Computed values

clean GaN(10-10) surface, ordered monolayer of the phosphonic acid C8H19O3P (R-PO(OH)2 → RPO3H* + H*, R = octyl, H* on a surface anion), 3.04 molecules/nm², 1 per cell by r2SCAN+rVV10 on rev-vdW-DF2 geometries (remark: this kind of calculation missed its lab check; such changes were mostly too negative; protons moved, so the layer isn't quite the equation's product) → change in work function on coating (the step in the vacuum level, with no band bending) 0.61 eV
bare Cu(110) surface, surface Cu atom (bonded to 7 Cu, and to O of the adsorbate; 0.1 Å above the adsorbate-free surface's top heavy atom; one of 2 alike) beside the adsorbed product of the step H2O → OH* + H* (H2O dissociates at a bond to H), areal coverage of 0.93 per square nanometer by PBEsol ΔSCF on r2SCAN+rVV10 geometries (remark: the product may have lower forms) → core-level Cu 2p3/2 binding energy (from the Fermi level, calibrated to one measured line) 932.20 eV, core-level Cu 2p3/2 binding-energy shift (relative to the substrate's own line) -0.61 eV
bimolecular gas-phase insertion step SiCl2 + MoBr4 → Mo(SiBrCl2)Br3 by collision theory for hard spheres 5 Å across (remark: not checked against measurements; no saddle was found, and the real rate may be far lower; one step's saddle wasn't found in DFT; may be far slower at low pressure) → log10 of an upper bound on the rate constant in cm³ molecule⁻¹ s⁻¹ (100 °C, high-pressure limit) -9.6, log10 of an upper bound on the rate constant in cm³ molecule⁻¹ s⁻¹ (200 °C, high-pressure limit) -9.6, log10 of an upper bound on the rate constant in cm³ molecule⁻¹ s⁻¹ (300 °C, high-pressure limit) -9.5, log10 of an upper bound on the rate constant in cm³ molecule⁻¹ s⁻¹ (400 °C, high-pressure limit) -9.5
aluminum nitride (AlN), Fe_i center, 1×10²⁰ defects per cm³ in the +3 charge state, 1 unpaired spin each, without phonon-carrier scattering, isotropic average by r2SCAN + T-matrix and Boltzmann transport (remark: this method missed its lab check on dopants that give free carriers; the defect's scattering is probably a little low; leaves out scattering by the defect's spin or reorientation) → lattice thermal conductivity at 300 K (with only the defect's force-constant change, as if it had no mass) 194 W/(m K)
gallium phosphide (GaP), V_P–H_i complex, charge -1, spin 1/2, about Cs symmetry, nucleus: Ga with 1 H at 1.59 Å and 3 P at 2.35 to 2.38 Å, 3.75 Å from the atom with the most spin by DD-PBE0 on HSE06 geometries → net spin on the atom (in its Voronoi cell) 0.034 electrons
Co (#225), interstitial-interstitial H–O complex, supercell, N_sites = 108 by RPBE on rescaled r2SCAN geometries (remark: not checked against measurements; only an order of magnitude, with no vibrational entropy) → log10 of the equilibrium pairing constant (the pairs' concentration over the product of the lone atoms', all per host atom, in dilute solution at 100 °C) 1.3, log10 of the equilibrium pairing constant (the pairs' concentration over the product of the lone atoms', all per host atom, in dilute solution at 400 °C) 1.2
α-cristobalite SiO2(101) slab bearing 4.9 chlorine atoms per square nanometer, recoil ejection of Si from the surface, Si recoil perpendicular to and away from the surface, site 3.37 Å below the outermost atom, 4 Si–O surface bonds, cell area 1.63 nm², 0 K by HSE06 on r2SCAN geometries (remark: not checked against measurements) → frozen-atom removal energy (to take neutral Si far away with every atom frozen) 21.44 eV
zero-bias MIM junction of FE ZrO2(001) (Pca2_1) with W(110) on both sides, 8 cation planes thick, bcc W strained to fit the film, abrupt single-domain model, polarization counted from cubic fluorite, with 1 O added for each outermost cation at its top interface, polarized away from the top interface by r2SCAN+rVV10 (remark: not checked against measurements; includes any change in the interface's reconstruction) → energy change from the stoichiometric interface (relative to O2 at 0 K, uncorrected) -4.08 eV per O added
monoclinic HfO2 (#14), C_O–W_Hf complex, charge -1, spin 1/2, on the O site with 4 Hf at a mean 2.20 Å, about C1 symmetry, nucleus: Hf with 7 O at 2.04 to 2.27 Å, 3.43 Å from the atom with the most spin by HSE06 (remark: hardly checked against measurements for such a metal; the isotropic part lacks core polarization) → isotropic ¹⁷⁷Hf hyperfine coupling a 16.8 MHz, axial ¹⁷⁷Hf hyperfine coupling b (A∥ = a + 2b) -0.42 MHz
Ga3AlP4 (P-43m), interstitial C, an ordered alloy by HSE06 (remark: a lower state may be missing; this method missed its lab check) → transition level above valence band (+1/0) 0.81 eV, transition level below conduction band (+1/0) 1.47 eV, transition level above valence band (0/-1) 1.42 eV, transition level below conduction band (0/-1) 0.87 eV
a bilayer of WSiGeN4 (N-Si-N-W-N-Ge-N from the bottom) on MoSi2N4 sliding from AbBcBbA BcCaCcB to AbBcBbA CaAbAaC stacking, sites lettered from the bottom, anions in capitals, strained to a common lattice by r2SCAN+rVV10 (remark: not checked against measurements) → interlayer binding energy (in AbBcBbA CaAbAaC stacking) 26.88 meV/Å², sliding barrier (out of AbBcBbA CaAbAaC stacking) 13.44 meV per unit cell, sliding barrier per area (out of AbBcBbA CaAbAaC stacking) 1.824 meV/Å², sliding barrier (out of AbBcBbA BcCaCcB stacking) 13.42 meV per unit cell, peak interlayer shear stress (out of AbBcBbA CaAbAaC stacking) 547 MPa
amorphous In-Ga-Zn-O (In:Ga:Zn = 1:1:4), without defects by LAK ΔSCF on r2SCAN geometries (remark: such values missed their lab check; a learned potential made the glass) → change in the mean binding-energy difference O 1s less In 3d (relative to crystalline In2O3, highest of 6 quenched samples) 0.19 eV, scatter (1σ) of the change in the mean binding-energy difference O 1s less In 3d (over 6 quenched samples) 0.07 eV, change in the mean binding-energy difference O 1s less Zn 2p (relative to crystalline ZnO, mean over 6 quenched samples) -0.28 eV, change in the mean binding-energy difference O 1s less Zn 2p (relative to crystalline ZnO, lowest of 6 quenched samples) -0.39 eV, change in the mean binding-energy difference O 1s less Zn 2p (relative to crystalline ZnO, highest of 6 quenched samples) -0.13 eV, scatter (1σ) of the change in the mean binding-energy difference O 1s less Zn 2p (over 6 quenched samples) 0.1 eV
amorphous In-Ga-Zn oxide (In:Ga:Zn = 3:2:1), metal with a share of the trapped electrons at interstitial H (charge -1; with two electrons trapped on metals) by HSE06 on r2SCAN geometries (remark: such values missed their lab check, which had only other elements; a learned potential made the glass; most sites may ionize in a larger cell; some sites include a lasting rearrangement of the glass; most sites are probably less stable than at charge +1) → size of the quadrupole coupling C_Q of ¹¹⁵In (mean over 45 sites where that is In) 267 MHz, size of the quadrupole coupling C_Q of ¹¹⁵In (lowest of 45 sites where that is In) 103 MHz, size of the quadrupole coupling C_Q of ¹¹⁵In (highest of 45 sites where that is In) 475 MHz, scatter (1σ) of the size of the quadrupole coupling C_Q of ¹¹⁵In (over 45 sites where that is In) 88 MHz, size of the quadrupole coupling C_Q of ¹¹⁵In (mean over the 10 sites where it's bonded to 3 O) 303 MHz, size of the quadrupole coupling C_Q of ¹¹⁵In (mean over the 22 sites where it's bonded to 4 O) 280 MHz
diffusion of the pair of substitutional Cl and a vacancy on N sites along the (11-22) twin boundary in WC-type TaN by RPBE (remark: not checked against measurements; not relaxed in its magnetic state) → segregation energy from the same defect in bulk TaN (negative if bound) -4.85 eV
amorphous HfF4, ligand transfer F* + Ga(CH3)3 → CH3* + GaF(CH3)2, which hands CH3 to a top Hf atom (originally bonded to 6 F), 1.39 nm² cell by r2SCAN+rVV10 (remark: one site of one small amorphous model) → length of the new C-Hf bond in the product 2.17 Å
ordered GeSe0.75S0.25 (#2), Ga_Ge center, chemically ordered alloy, 2i lattice site, coordination shell of 1 S and 2 Se with mean radius 2.53 Å by r2SCAN+rVV10 with HSE06 band edges (remark: this method missed its lab check) → highest stable charge 1 e, lowest stable charge -1 e
amorphous InGaZnO4 of low density (4.75 g/cm³), O atom (neighbours Zn at 2.01 Å (which has 4 O), Ga at 2.02 Å (3 O), In at 2.21 Å (5 O), In at 2.21 Å (4 O); 2.51 Å from the defect) at an O vacancy (charge 0; the missing O was bonded to 2 In and 1 Ga; nearest metals Ga at 1.4 Å, In at 1.7 Å, In at 2.3 Å, Ga at 3.3 Å and Zn at 3.8 Å), 1 eV broadening, energy scale calibrated to ZnO's measured peak by r2SCAN with a full core hole (remark: such values missed their lab check; a learned potential made the glass) → peak energy of the O K-edge absorption (5th of 5 peaks) 544.0 eV
rs-GaN with 4.17 cation% Dy, 0 GPa, Ga46Dy2N48 quasirandom supercell, single configuration by r²SCAN (remark: not checked against measurements) → lattice constant a 4.257 Å
reaction Mo(CH2CHCH2)Cp(CO)2* + O* → Mo(cyclo[CCHCHCHCH])(CH2CHCH2)(CO)2* + OH* on Mo(111) by harmonic transition-state theory on rev-vdW-DF2 (remark: this method missed its lab check on barriers) → log10 of the forward rate constant in s⁻¹ (200 °C, per site at unit coverages) 6.4, log10 of the forward rate constant in s⁻¹ (300 °C, per site at unit coverages) 7.6, log10 of the forward rate constant in s⁻¹ (400 °C, per site at unit coverages) 8.4, log10 of the backward rate constant in s⁻¹ (300 °C, per site at unit coverages) 11.3
amorphous GeSe2 network, one CH4 molecule, at the bottleneck of one simulation cell, centered 2.13 Å from the nearest atom of the unperturbed glass, shortest guest–host contact H···Se 2.56 Å by rev-vdW-DF2 on r2SCAN+rVV10 geometries (remark: not checked against measurements; a learned potential made the glass) → barrier to permeation (highest point of the easiest path through the glass, relative to the free gas) 0.87 eV, barrier to diffusion (highest point of the easiest path through the glass, relative to the lowest site) 1.08 eV
F interstitial near the amorphous Al2O3/amorphous InGaZn4O7 interface, 0.3 Å from interface 1 on the a-Al2O3 side, q = +3: 2 Al neighbours, q = -1: 1 Al + 1 Zn neighbours by HISS (remark: one site in one model; a metastable level in HSE06; includes a wider rearrangement of the stack; involves a charge at which the stack's own anions bond to each other; the defect moves or rebonds away from this site; not converged with the cell's size; its depth differs with its charge; the same calculation in HSE06 missed its lab check) → transition level above valence band of amorphous InGaZn4O7 (+3/0) 1.41 eV
amorphous HfO2 on amorphous Al2O3, O atom (bonded to 1 Al at 1.80 Å and 3 Hf at 2.21 to 2.33 Å; 2.6 Å from the defect's centre; 1.5 Å into the amorphous HfO2 from the interface) at interstitial H (charge -1; 0.1 Å into the amorphous HfO2 from the interface) in a stack by PBEsol ΔSCF on HSE06 geometries (remark: atoms' shifts narrowly missed their lab check; one small model of the interface; includes a wider rearrangement of the stack) → core-level O 1s binding-energy shift (relative to the mean line inside the amorphous HfO2 without the defect) 0.31 eV, initial-state part of the O 1s shift (relative to the mean line inside the amorphous HfO2 without the defect) -0.01 eV, final-state (screening) part of the O 1s shift (relative to the mean line inside the amorphous HfO2 without the defect) 0.32 eV
gaseous Ru(MeCp), name: (methylcyclopentadienyl)ruthenium by binary-encounter-Bethe (BEB) theory on G0W0 levels//ωB97X-D3(BJ) (remark: not checked against measurements) → peak total electron-impact ionization cross section 24.9 Å², electron energy at the peak of the ionization cross section 67 eV
pristine (10-10) surface of wurtzite ZnO, ordered monolayer of the thiol C12H10S (R-SH → RS* + H*, R = biphenyl-4-yl, H* on a surface anion), 2.98 molecules/nm², 1 per cell by rev-vdW-DF2 → mean number of bonds to the surface 2 per molecule, mean bond length from the molecule's S to the surface's Zn 2.41 Å
HfSiO4 (I41/amd), Al on Si's site next to P on Si's site, in its lowest form at each charge by HSEsol (remark: the supercell may bias an open shell's anisotropy; not checked against measurements) → slope of the formation energy with tensile biaxial strain in the (001) plane (charge +1, Fermi level at the valence band top) -50 meV/%, slope of the formation energy with tensile strain under uniaxial stress along [100] (charge +1, Fermi level at the valence band top, minimum over orientations) -56 meV/%, slope of the formation energy with tensile strain under uniaxial stress along [100] (charge +1, Fermi level at the valence band top, maximum over orientations) 8 meV/%
tantalum aluminum carbide (Ta2AlC) (#194), one F atom captured by the Al monovacancy, F adjacent to 2 Al and 2 Ta by RPBE on rescaled r2SCAN geometries (remark: not checked against measurements) → binding energy of interstitial F to the vacancy (positive if they attract, without zero-point energy) 1.10 eV, binding energy of interstitial F to the vacancy (positive if they attract, with zero-point energy from r2SCAN) 1.09 eV
gas-phase ligand-exchange reaction In(CH3)3 + BBr3 → In(CH3)2Br + BBr2CH3 by PW6B95-D3(BJ)//ωB97X-D3(BJ) (remark: not checked against measurements) → activation enthalpy at 298 K (from separated reactants, singlet path) 12.2 kJ/mol
gas-phase dissociative ionization e⁻ + Nb(O)H(OiPr)2 → NbH(OiPr)2 + O⁺ + 2 e⁻ by PBE0-D3(BJ)//ωB97X-D3(BJ) (remark: not checked against measurements) → thermochemical threshold energy at 0 K 21.25 eV
cyclo[CH2CH2CHCHCH2CHCHCH] adsorbed on Al/Cu-terminated θ-CuAl2(101) by rev-vdW-DF2 (remark: this method missed its lab check) → formation energy (against CH4(g) and H2(g)) 7.79 eV
OH/H-terminated Si0.5Ge0.5(100) (OH on Si and H on Ge of each dimer, alternating sides along the row), Cl atom (bonded to Ge of the surface) of reacted Cl2 (split into Cl (on Ge) and Cl (on Si)), areal coverage of 0.82 per square nanometer by r2SCAN ΔSCF on r2SCAN+rVV10 geometries (remark: one random arrangement of the alloy; other products may be lower) → core-level Cl 2p3/2 binding energy (from the vacuum level of the adsorbate-free surface, calibrated to one measured line) 203.23 eV
N_O near the SiO2/Si3N4 interface, interface 2, depth 0.3 Å into a-Si3N4, 2 silicon neighbors by HISS (remark: one site in one model; shallow levels aren't counted) → stable charge with the Fermi level at the VBM of amorphous Si3N4 1 e, stable charge with the Fermi level at the CBM of amorphous Si3N4 -1 e
Si impurity at the coincidence-matched Ir(111)/Ta(110) (bcc) heterointerface, ground-state site, 1 solute atom / 0.77 nm², 6:5 surface-cell match, in-plane rotation 19.5°, strain in Ta 0.8% and -1.3% by r²SCAN (remark: an idealized interface, with no sites tried inside the Ta) → shortest Si-Ir distance from the solute 2.39 Å, shortest Si-Ta distance from the solute 2.58 Å, Bader charge of the Si solute 0.99 e, Voronoi volume of the Si solute 13.5 Å³